DFT results

Task: estimate the DFT-HSE06 result for a Si dangling bond (backed by one Ge, one O and one Si) near the interface of HfO2/SiO2 on Si0.5Ge0.5(001) strained to Si (0.4 Å into the Si0.5Ge0.5 from interface 4, the lower (001) face of Si0.5Ge0.5 against SiO2, total charge 0, reaction: among the atoms of Si• + HF, a step that breaks Hf-F and forms Si-F) (remark: one path at one site in one model; the reactants have a lower arrangement; not checked against measurements).
Answer: EIS − E(DB⁰) − E(HF, gas) -1.80 eV